Calculations on gadolinium tritelluride in No. 63 with r²SCAN+rVV10 yield a volume of 30.3 Å³ per atom.
With r²SCAN+rVV10, we obtain for Mo3KSe3 in No. 176 a volume of 22.6 Å³ per atom.
Calculations on RhAuRb2Br6 in No. 225 with HSE yield a calculated least direct gap of 1.11 eV.
With r²SCAN, we obtain for ZnCo(SeO3)2 in C2 a density of 3.85 g/cm³, an energy above competing phases of 56 meV/atom and a cohesive energy of 3.87 eV/atom.
Calculations on HfPt6Cu in Fm-3m with GGA-PBE yield a net moment of 0.00 μB per atom.
With r²SCAN, we obtain for AuSr2Sb in No. 225 a net moment of 0.00 μB per atom.
Calculations on HgCuTeBr in No. 51 with r²SCAN+rVV10 yield a net moment of 0.00 μB per atom.
Calculations on yttrium(III) selenide in No. 12 with HSE yield a volume of 28.9 Å³ per atom.
Calculations on SnMgP2 in No. 65 with r²SCANh yield an energy of formation of -0.36 eV per atom.
Calculations on V2Nb2O7F5 in No. 1 with r²SCAN+rVV10 yield a density of 3.83 g/cm³, an energy above competing phases of 44 meV/atom and a cohesive energy of 5.93 eV/atom.
Calculations on CoFeO5P in No. 15 with r²SCAN yield a largest altermagnetic splitting of 0.40 eV and a mean altermagnetic splitting of 0.082 eV.
With r²SCAN, we obtain for SnCo2Y2C in No. 71 a density of 6.52 g/cm³, a cohesive energy of 5.15 eV/atom and a states at Fermi level of 0.62 per eV per atom.